* rhombohedral BaSrI3Cl [R3m]: DFT-PBEsol formation energy -2.06 eV per atom
* tetragonal TeO2F2 [P4/mmm]: hybrid DFT (HSE06) calculated band gap 2.06 eV
* tetragonal Y6PdPtAg4 [I4/mmm]: DFT (LDA) calculated band gap 0.00 eV
* monoclinic WSnPtS6 [Cm]: r²SCAN+rVV10 formation energy -0.50 eV per atom